Si_2Ge≡Ge• dangling bond with added F, near the SiO₂/relaxed Si₀.₅Ge₀.₅(001) interface, z = 0.5 Å into Si₀.₅Ge₀.₅, with z = 0 at interface 2 by r2SCAN (remark: one site in one model; one charge is only metastable; a lower structure may be missing; the same calculation in HSE06 missed its lab check) => (+2/0) charge transition level above the VBM of Si₀.₅Ge₀.₅ -1.41 eV